Calculated properties

Within rVV10, Pt3VS4Se4 [Pm] is found to have an electronic density of states near the Fermi level (within about 0.4 eV) of 0.364 states/eV per atom, a spin polarization ratio near the Fermi energy of 43.02 % and a maximum atom-resolved spin moment of 1.098 μB.
Within rev-vdW-DF2, Hf6BGe2 [P31m] is found to have an electronic density of states near the Fermi level (within about 0.4 eV) of 0.684 states/eV per atom.
Within r²SCAN, the (0 1 0) surface plane of Nb3HfC2N2 [Cm] (thickness t = 7.7 Å) is found to have an electronic density of states near the Fermi level (within about 0.2 eV) of 0.440 states/eV per atom.
Within HSE12s, InCu4Gd [F-43m] is found to have a calculated gap between the highest occupied and lowest unoccupied levels of 0.000 eV.
Within CAM-B3LYP, Hg replacing Ag in AgSr2O2Br [R-3m] (on 1 of 4 sublattice sites) is found to have a calculated gap between the highest occupied and lowest unoccupied levels of 4.039 eV, a total magnetic moment per cell of 1 μB and a maximum atom-resolved spin moment of 0.256 μB.
The (1 0 0) surface plane of GeSiCSn [Pmm2] (thickness t = 12.6 Å) was studied in r²SCAN, where its surface energy per unit area equals 0.71 J/m².
Within MACE-MPA-0 (machine-learned potential), a neutral S-on-Ge antisite (site 1 of 4) in SnGe4S2Te3 [Cm] (30-atom cell, from the pure elements) is found to have a formation energy of 0.93 eV.
Within r²SCAN, Li substituting for Te in α-TeO2 [P41212] (12.5% Li) is found to have a doped-site bond distance d_avg, averaged over the 4 nearest neighbours of 2.236 angstrom and an atomic volume change ΔΩ/Ω_0 of -7.027 %.